Calculated properties

formula	functional	remark	energy of a form that breaks surface bonds, relative to the lowest intact form [eV]
a 5-atom Ta cluster on monolayer WSe2	r2SCAN+rVV10	this method missed its lab check; reactions weren't searched for, so a lower one may exist	-2.10